First-principles data

ωB97M-V//PBE0-D3(BJ) predicts that the gas-phase reaction Nb(OEt)5 + HF → NbF(OEt)4 + EtOH (remark: not checked against measurements) has a reaction enthalpy at 298 K of -44.3 kJ/mol, a Gibbs energy of reaction at 298 K and 1 bar of -58 kJ/mol, a Gibbs energy of reaction at 500 K and 1 bar of -68 kJ/mol and a Gibbs energy of reaction at 700 K and 1 bar of -78 kJ/mol. PBE0-D3(BJ) gives the gas-phase reaction SiClI3 → SiClI + I2 (remark: not checked against measurements) a reaction enthalpy at 298 K of 289.3 kJ/mol and a reaction entropy at 298 K and 1 bar of 170 J/(mol K).